DFT results

transition-state theory on PBEsol run on Ir/Ir(111), single adatom at an A-type step with alternating Ir and Ru edge atoms (remark: the same calculation in r2SCAN+rVV10 missed its lab check on barriers; the added element's arrangement is assumed; the prefactor is assumed, and may be tenfold off) finished: kex,down per path (T = 25 °C) = 6.5e+06 s⁻¹, kex,down per path (T = 100 °C) = 8.9e+07 s⁻¹, kex,down per path (T = 250 °C) = 1.8e+09 s⁻¹, kex,down per path (T = 400 °C) = 9.2e+09 s⁻¹